Computed values

* Ru(0001), with a quarter layer of O in hcp hollows (2×2) versus amorphous SiO2 with 4.1 OH per nm², initial uptake of tetrakis(ethylmethylamido)hafnium with no inhibitor, precursor at 10 Pa: transition-state theory on r2SCAN+rVV10 (no better than guessing on published processes) (remark: this method missed its lab check on sticking probabilities; first steps on ideal surfaces, not a film's selectivity; one patch of a glass that a learned potential made; the slab has a lower form; this approach missed its lab check on selectivity; uptake on O-covered Ru may be too high; uptake on SiO2 may be too high) log10 of the uptake rate on O-covered Ru over that on SiO2 (150 °C) 0.0, log10 of the uptake rate on O-covered Ru over that on SiO2 (250 °C) 0.0, log10 of the uptake rate on O-covered Ru over that on SiO2 (350 °C) 0.0